Computed values

- unsupported (101) nanosheet comprising 8 cationic layers of orthorhombic Pca21-ZrO2, polar c direction, ε_∥ = -3% (biaxial), each 35 Å² cell carrying 1 extra OH⁻ on its positive surface and 1 extra H⁺ on its negative surface: r2SCAN+rVV10 (remark: not checked against measurements; sensitive to the arrangement of H; the k-mesh can miss a band edge) EA (bulk band edge, positive polar face) 1.94 eV, electron affinity χ of the negatively poled surface, referenced to the bulk conduction band minimum 2.01 eV
- the transition state of the gas-phase abstraction MoO2(acac)2 + H → MoO2(CH3C(O)CHC(CH2)O)(acac) + H2, doublet path; acac: acetylacetonate: ωB97X-D3(BJ) imaginary frequency magnitude 1463 cm^-1, Hirshfeld charge of the first reactant fragment -0.01 e, spin density summed over the first reactant's atoms 0.56
- w-AlN:Er with Er at 33.3% of cation sites, zero pressure, one Al32Er16N48 SQS: PBEsol basal-plane static dielectric constant at fixed strain 10.33, static dielectric constant along c at fixed strain 13.58
- beta-silicon nitride, Ir in an interstitial position (Ir_i), spin magnetic moments of 1 and 0 μB in charge states 0 and -1, respectively: DD-r2SCAN transition level ε(0/-) measured from the VBM 4.01 eV, transition level ε(0/-) measured down from the CBM 2.94 eV
- Σ9 (110) twist grain boundary in fcc Ir: r2SCAN (remark: not checked against measurements; the cut leaves faces that lie above the crystal's plain ones) work of separation (W_sep) 4.54 J m⁻²
- InGaZnO4 in the amorphous state, O atom (neighbours Ga at 1.91 Å (which has 5 O), In at 2.16 Å (4 O), In at 2.20 Å (5 O); 4.4 Å from the defect) at an O vacancy holding one H (charge 0; as H on metal; the missing O was bonded to 1 In, 1 Ga and 1 Zn; nearest metals Ga at 1.8 Å, Zn at 2.1 Å, In at 2.5 Å, Zn at 2.7 Å and Zn at 3.2 Å): HSE06 on r2SCAN geometries (remark: not checked against measurements; a learned potential made the glass; it may ionize in a larger cell; this form is never the stable one in HSE06) isotropic component of the ¹⁷O hyperfine tensor -56.2 MHz, ¹⁷O hyperfine tensor eigenvalue closest to zero -42.2 MHz, intermediate-magnitude ¹⁷O A-tensor principal component -42.6 MHz, ¹⁷O hyperfine tensor eigenvalue of greatest magnitude -83.8 MHz
- a bilayer of α-In2Se3-type In2S3 (fourfold side down) in AbBcA CaAbC stacking, sites lettered from the bottom, anions in capitals: r2SCAN+rVV10 (remark: not checked against measurements; rough, as the gap is nearly or fully closed; a layer's own planes slip at some shifts, so it may keep its form only by symmetry) energy relative to AbBcA BcCaB stacking -4.1 meV per unit cell, ΔV (top vacuum − bottom vacuum) -3174.0 mV, electron transfer from the bottom layer to the top layer -2.46 ×10¹² cm⁻²
- amorphous SiO2 with 4.1 OH/nm², (1-ethyl-1,4-cyclohexadiene)(ethylbenzene)ruthenium adsorbed on a full inhibitor layer of bis(dimethylamino)dimethylsilane (bound by SiMe2(NMe2)2 + H* → SiC4H12N* + C2H7N; 2.1 per nm²), less one molecule per cell,, lateral cell area: 1.45 nm²: transition-state theory on HSE06-D3(BJ)//r2SCAN+rVV10 (remark: not checked against measurements; one patch of a glass that a learned potential made; the reference layer relaxed to a lower form; the slab has a lower form; with estimated vibrations) Arrhenius desorption activation energy of the intact molecule at 250 °C 1.02 eV, log10[k_des,mol (s⁻¹)] at 150 °C 6.9, log10[k_des,mol (s⁻¹)] at 250 °C 9.2, log10[k_des,mol (s⁻¹)] at 350 °C 10.8
- wurtzite gallium(III) nitride (space group No. 186), Na dopant on a Ga site (NaGa), charge -2, atom: Ga with 4 N at 1.87 to 1.97 Å, 3.2 Å from the defect: r2SCAN ΔSCF (remark: such values missed their lab check, which had only other elements) E_B(Ga 2p) − E_B(Ga 2p, perfect crystal) -0.97 eV, initial-state term of ΔE_B(Ga 2p) (defective minus perfect crystal) -0.96 eV, ΔE_B(Ga 2p) due to final-state effects (vs. the pristine host) -0.01 eV
- monoclinic Hf0.5Zr0.5O2, space group P21/c, doped with boron (6.25% of cation sites) and containing 1.56% compensating oxygen vacancies, zero pressure, one Hf15Zr15B2O63 SQS: r2SCAN+rVV10 (remark: not checked against measurements) energy relative to the polar orthorhombic Pca2_1 phase -41.8 meV per formula unit
- amorphous ternary oxide containing indium and gallium in a mole ratio of 1 to 5, Ga atom (neighbours O at 1.87, 1.91, 2.00 and 2.09 Å; H at 1.59 Å; nearest metal Ga at 3.01 Å; 1.59 Å from the defect) at an O vacancy holding two H (charge 0; as two H on metals; the missing O was bonded to 1 In and 3 Ga; nearest metals Ga at 2.1 Å, Ga at 2.1 Å, In at 2.3 Å, Ga at 2.8 Å and In at 3.5 Å): LAK ΔSCF on r2SCAN geometries (remark: not checked against measurements; a learned potential made the glass) Ga 2p binding energy relative to the average for gallium in the defect-free film -0.46 eV
- amorphous Al2O3 with 7.2 OH/nm², reaction GeH4 → GeH3* + H* (with the H going to the surface's O), 1.11 nm² slab cell, gas phase at 10 Pa: transition-state theory on ωB97M-V//r2SCAN+rVV10 (remark: r2SCAN+rVV10 missed its lab check on sticking probabilities; includes a surface proton's move; one patch of a glass that a learned potential made; the slab has a lower form; with estimated vibrations) common logarithm of the forward reaction rate coefficient (per second, from the adsorbed state) at 250 °C -3.8
- first transition state in the aqueous cleavage of the Ti-N bond of Ti(OH)3-NHTi(OH)3 (a cluster model of the oxidised surface of a nitride of Ti) by F⁻, 3 further explicit waters, etchant at 1 mol/L, a path on which the metal first binds the new group; at this point: Ti-F forms: ωB97M-V/SMD//B3LYP-D4 Wiberg bond index (WBI) for the Ti-N bond to the departing group 0.46, intrinsic atomic orbital (IAO) charge on the Ti center 1.38 e, leaving-nitrogen IAO charge -0.95 e, Wiberg bond index of the forming Ti–F bond 0.16
- first transition state in SiGe hydrolysis in liquid water, modeled as Si-Ge bond breaking in the Si(GeH3)(OH)2-GeH3 cluster, 3 further explicit waters, in pure water, associative path; at this point: Si-O forms and H transfer: B3LYP-D4/C-PCM Si–Ge distance to the leaving group 2.586 Å, imaginary frequency magnitude 279 cm^-1, forming Si–O bond distance 1.820 Å, bond angle between the attacking and departing groups 179 degrees
- gas-phase dissociation SiH2Et2 → SiH2Et + C2H5: B2GP-PLYP-D3(BJ)//ωB97X-D3(BJ) (remark: not checked against measurements) D_0 3.56 eV
- polar orthorhombic (Pca21) HfO2 with Al on 6.25% of the cation sites and compensating vacancies on 1.56% of the O sites, (001) epitaxial film, biaxial strain of -3%, alloy modelled by one Hf30Al2O63 SQS, spatially uniform switching via a tetragonal structure: r2SCAN+rVV10 V_TS per cation 31.47 Å3, theoretical bandgap energy (at the transition state) 4.56 eV